First-principles data

Task: estimate the r²SCAN+U+rVV10 result for TiSbO2 (C2/c) (no spin).
Answer: density 5.23 g/cm³ and states at Fermi level 0.002 per eV per atom

Q: What does r2SCAN meta-GGA give for Mn2TiSi (P4/mmm)?
A: The net moment is 0.79 μB/atom.